amorphous In-Ga oxide (In:Ga = 1:2), Ga atom (with a share of the trapped electrons; neighbours O at 1.83, 1.84 and 1.92 Å; nearest metal In at 2.54 Å; 3.7 Å from the defect) at interstitial H (charge -1; as a hydroxyl; nearest metals Ga at 2.4 Å, Ga at 2.4 Å, Ga at 2.5 Å, In at 2.6 Å and Ga at 3.1 Å); LAK ΔSCF on r²SCAN geometries (remark: not checked against measurements; a learned potential made the glass; metals trap two of the electrons, and in HSE06 such forms are almost never as stable as charge +1; includes a lasting rearrangement of the glass; without the cell's charged background, about 0.2 eV higher per unit of positive charge); Ga 2p core-level shift (CLS) from the mean Ga binding energy in the pristine film -0.66 eV
the reaction MoO2(acac)2* → MoO(acac)2* + O* on Mo(321), acac: acetylacetonate; optB88-vdW//rev-vdW-DF2 (remark: this method puts whole depositions too far uphill); ΔrE for separately adsorbed species -1.26 eV
amorphous In-Ga-Zn oxide (In:Ga:Zn = 1:1:2), Ga atom (bonded to 4 O; 3.34 Å from the defect) at an O vacancy (charge +2; the missing O was bonded to 4 Zn; nearest metals Zn at 2.2 Å, Zn at 2.5 Å, Zn at 2.6 Å, Ga at 3.3 Å and Ga at 3.6 Å); r2SCAN (remark: not checked against measurements; a learned potential made the glass; without the cell's charged background, about 0.2 eV higher per unit of positive charge; with the core hole its sign may differ); Ga 1s XPS binding energy shift (initial-state approximation) referenced to the mean of all Ga sites in the defect-free film 0.27 eV; initial-state ΔBE(Ga 1s) vs. the same atom without the defect 0.12 eV
amorphous SiO2 with a surface OH density of 4.1 nm⁻², band of the symmetric C-H stretch of CH3 bonded to N (one mode per cell) at the reacting site after the step O-H* + (O)2Hf(NEtMe)2* → (O)3Hf(NEtMe)* + HNEtMe (earlier: Hf(NEtMe)4 binds at O-H and loses NEtMe as HNEtMe, then the grafted group loses NEtMe as HNEtMe to another O-H), slab model with a cell area of 1.5 nm²; rev-vdW-DF2 (remark: such values missed their lab check in r2SCAN+rVV10; one small patch, and a learned potential made the glass; the product may have lower forms); harmonic frequency 2892 cm⁻¹
Si(100)-(2×1), with one H on each dimer atom, band of the antisymmetric Hf-O stretch of O bonded to C and Hf (mixed with the O-C stretch of CH3 bonded to O; one mode per cell) at the reacting site after the step Si-H* + Hf(OMe)4 → Si-Hf(OMe)3* + MeOH, 1.2 nm² cell; r²SCAN+rVV10 (remark: the product may have lower forms); mean length of the bonds involved in the stretch 1.905 Å; Cartesian force constant of the bonded pair projected onto the bond axis 25.4 eV/Å²
wurtzite ZnO [P63mc], N on O's site next to a vacancy of O, charge +2, Cs symmetry, local vibrational mode: the only one; PBEsol at r²SCAN's lattice (remark: its lab check passed, but had no case like this); harmonic vibrational frequency 660 cm⁻¹
amorphous Al2O3 with 7.2 F/nm², ligand transfer F* + SiBr4 → Br* + SiFBr3, which hands Br to a top Al atom (originally bonded to 2 O and 2 F), in-plane supercell area: 1.11 nm2; r²SCAN+rVV10 (remark: one patch of a glass that a learned potential made; the surface is metastable, as it has a lower form); d(Br–Al) of the new bond in the product 2.24 Å
a-In2O3, In atom (bonded to 6 O; 2.90 Å from the defect) at two interstitial H from a split H2 (charge 0; as one H on metal and a hydroxyl; the metals nearest to either H are In at 1.7 Å, In at 2.7 Å, In at 2.8 Å, In at 2.9 Å and In at 3.2 Å); LAK on r²SCAN geometries (remark: such values missed their lab check, which had only other elements; a learned potential made the glass; includes a lasting rearrangement of the glass); indium-115 quadrupolar coupling C_Q 156 MHz
monoclinic HfO2 [P21/c], Te on O's site, charge +1, spin 1/2, on the O site with 3 Hf at a mean 2.08 Å, about C1 symmetry, nucleus: O with 4 Hf at 2.08 to 2.33 Å, 2.84 Å from the atom with the most spin; r²SCAN on HSE06 geometries (remark: this charge is never the stable one); nuclear quadrupole coupling constant of ¹⁷O -1.23 MHz; spin density integrated over the atom's Voronoi cell 0.016 electrons
amorphous In-Zn-O with In:Zn = 1:5, Zn atom (with a share of the trapped electrons; neighbours O at 1.94 and 2.06 Å; nearest metal Zn at 2.43 Å; 2.04 Å from the defect) at interstitial H (charge -1; as a hydroxyl; nearest metals Zn at 2.0 Å, Zn at 2.3 Å, Zn at 2.5 Å, Zn at 2.5 Å and Zn at 2.8 Å); r2SCAN (remark: not checked against measurements; a learned potential made the glass; it may ionize in a larger cell; metals trap two of the electrons, and in HSE06 such forms are almost never as stable as charge +1; without the cell's charged background, about 0.2 eV higher per unit of positive charge; with the core hole its sign may differ); Zn 1s XPS binding energy shift (initial-state approximation) referenced to the mean of all Zn sites in the defect-free film 1.29 eV; initial-state ΔBE(Zn 1s) vs. the same atom without the defect 0.80 eV
hexagonal Hf [P63/mmc], Au at a substitutional site; r2SCAN (remark: not checked against measurements); solution energy of Au relative to bulk Au -0.53 eV
cubic Nb [Im-3m], freestanding 1.54-nm-diameter nanowire oriented along the [110] direction, 48 atoms per period; r2SCAN (remark: not checked against measurements; magnetic here, unlike the bulk, perhaps spuriously); formation energy per atom relative to the parent bulk crystal at 0 K 0.730 eV atom⁻¹; effective surface energy γ_eff at 0 K (excess energy per nominal area) 2.46 J/m^2
rutile SnO2, complex formed by N at the O position and N at the O position, charge -1, spin 1/2, about Cs symmetry, nucleus: N with 3 Sn at 2.01 to 2.02 Å, part of the defect, 3.32 Å from the atom with the most spin; HSE06; p contribution to the site's PAW-sphere spin magnetisation 0.034 electrons
gas-phase silylation Mo(CH2CHCH2)Cp(CO)2 + SiH2Cl2 → Mo(SiHCl2)Cp(CO)2 + CH3CHCH2; PW6B95-D3(BJ)//ωB97X-D3(BJ) (remark: not checked against measurements; an atom bridges the metal and another atom in the product); enthalpy change from reactants to products at 298 K -0.8 kJ mol⁻¹
low-density amorphous structure of InGaZnO4 at 5.53 grams per cubic centimetre, H on metal at interstitial H (charge -1); LAK on r²SCAN geometries (remark: such values missed their lab check, which had only other elements; a learned potential made the glass; some sites include a lasting rearrangement of the glass; most sites probably have a lower form); unsigned quadrupolar coupling C_Q of the ²H nucleus, average of 32 sites 0.060 MHz; ²H C_Q magnitude (min. of 32 sites) 0.030 MHz; highest absolute value of C_Q(²H) across 32 sites 0.090 MHz; ²H C_Q magnitude std. dev. (1σ, 32 sites) 0.017 MHz; mean abs(C_Q) of ²H over 4 sites coordinated by 1 Ga 0.086 MHz
amorphous In-Ga-Zn-O (In:Ga:Zn = 1:2:1), Ga atom (bonded to 5 O; 3.81 Å from the defect) at interstitial H (charge -1; as a hydroxyl; nearest metals Ga at 2.5 Å, In at 2.7 Å, In at 3.0 Å, Ga at 3.1 Å and Zn at 3.1 Å); r2SCAN (remark: such values missed their lab check; a learned potential made the glass; it may ionize in a larger cell; metals trap two of the electrons, and in HSE06 such forms are almost never as stable as charge +1); ⁷¹Ga NMR quadrupolar coupling parameter C_Q 14.3 MHz; quadrupolar asymmetry 0.24
chlorine atom replacing rhodium at the Σ3 [1-10](111) symmetric tilt grain boundary in RhAl of CsCl type, Γ = 1/0.61 atoms/nm²; RPBE (remark: not checked against measurements); lowest segregation energy, referenced to a substitutional site in bulk RhAl (negative values favour segregation) -1.74 eV
H transfer from adsorbed CH3OH to the surface, leaving adsorbed CH2OH, on Rh(111) already bearing 1.9 MeCp ligands per square nanometer, periodic surface cell of 1.57 square nanometres; harmonic transition-state theory on rev-vdW-DF2 (remark: this method missed its lab check on clean surfaces' barriers); log10 of the forward rate constant in s⁻¹ at 200 °C 6.5; log10 of the forward rate constant in s⁻¹ at 300 °C 7.4; log10 of the forward rate constant in s⁻¹ at 400 °C 8.0; log10 of the backward rate constant in site⁻¹ s⁻¹ at 300 °C and unit coverages 7.4
interstitial O near the interface of orthorhombic Hf0.5Zr0.5O2(100) on amorphous Al2O3, 4.7 Å into the orthorhombic Hf0.5Zr0.5O2 from interface 2, bonded to 1 Hf + 2 Zr at charge 0, bonded to 2 Hf + 2 Zr at charge -2; HISS (remark: one site in one model; shallow levels aren't counted; the defect moves or rebonds away from this site; its depth differs with its charge); stable charge state (EF at VBM of orthorhombic Hf0.5Zr0.5O2) 0.00 e; stable charge state with the Fermi level at the CBM of orthorhombic Hf0.5Zr0.5O2 -2 e
I-adsorbed ZrN(100) (θ = 7.2 I/nm², initially adsorbate-free surface), in-plane supercell area: 0.84 nm2; r²SCAN+rVV10; vacuum level relative to the Fermi level 5.04 eV; work-function difference, modified minus unmodified surface 2.76 eV
amorphous In-Ga-Zn-O (In:Ga:Zn = 2:3:1), Ga atom (neighbours O at 1.78, 1.85, 1.89 and 1.89 Å; nearest metal In at 3.09 Å; 2.41 Å from the defect) at an O vacancy (charge +1; the missing O was bonded to 1 In and 2 Ga; nearest metals In at 1.4 Å, Ga at 2.0 Å, Ga at 2.4 Å, In at 3.3 Å and Zn at 3.5 Å); r2SCAN (remark: a learned potential made the glass; this form is never the stable one in HSE06); atomic s spin population ρs in the PAW sphere -0.001 electrons; p spin population ρp inside the atom's PAW sphere -0.002 electrons; d-orbital spin population in the atom's PAW sphere 0.000 electrons
the reaction HCOOH* → CHOH* + O* on Ru(0001) precovered with 1.3 chd per nm², 1.59 nm² cell, chd: 1,3-cyclohexadiene; rev-vdW-DF2 (remark: this method missed its lab check on clean surfaces' barriers; an adsorbed state may be short-lived; the search may have missed a lower arrangement of the layer); transition-state energy relative to the separately adsorbed products 1.30 eV
interstitial C defect in the near-interface region of a SiO2/4H-SiC(1-100) stack, 1.2 Å past interface 2 into the amorphous SiO2, for q = +2 bound to 1 C + 3 Si, for q = -2 bound to 4 Si; r2SCAN (remark: one site in one model; includes a wider rearrangement of the stack; its rebonding leaves an atom further out short of a bond; the defect moves or rebonds away from this site; not converged with the cell's size; its depth differs with its charge; the same calculation in HSE06 missed its lab check); effective correlation energy U_eff at charge state +1 1.10 eV
gas-phase oxidative addition MoHCp(CO)2 + H2O → MoH2Cp(OH)(CO)2; PW6B95-D3(BJ)//ωB97X-D3(BJ) (remark: the same calculation in ωB97M-V missed its lab check on transition metals' reaction enthalpies); enthalpy change from reactants to products at 298 K -28.6 kJ mol⁻¹